First-principles data

We ran PBE+U on LiFeZr2F11 in C2/m and found that its magnetic moment is 0.27 μB/atom.
We ran DFT-PBE on IrCo in P63/mmc (+3.6% equibiaxial strain in (0001), other strain components zero) (remark: not the ground state) and found that its magnetic moment is 1.05 μB/atom.
We ran DFT-HSE06 on Na2CoRuO4 in C2/m (+2.4% biaxial strain in the (100) plane) and found that its magnetic moment is 0.62 μB/atom.
When PbBiFeTiO6 in Imm2 (ε_biax = -1% in the (100) plane) is calculated with DFT (LDA), the magnetic moment is 0.50 μB/atom.
We ran DFT-r2SCAN on La3Co5ZrO14 in P1 and found that its magnetic moment is 0.17 μB/atom.
We ran DFT-r2SCAN on Ba2ZrVO6 in I4/mmm and found that its magnetic moment is 0.10 μB/atom.
We ran SCAN on hcp Co in P63/mmc and found that its magnetic moment is 1.75 μB/atom. In the lab, it shows a saturation moment per atom of 1.715 μB (extrapolated to 0 K).
When LiMnRhO4 in Imma (+1% uniaxial strain along [100]) is calculated with PBE+U, the magnetic moment is 0.43 μB/atom.